Computed values

r2SCAN+rVV10 predicts that NbPtSe4 [Cm, No. 8] has an electric field gradient V_zz at Nb of -6.72 ×10²¹ V/m², an EFG asymmetry parameter η at the Nb site of 0.03, an absolute value of eQV_zz/h at the niobium nucleus of 52.0 MHz and a Nb NQR frequency ν_NQR (highest line) of 8.66 MHz.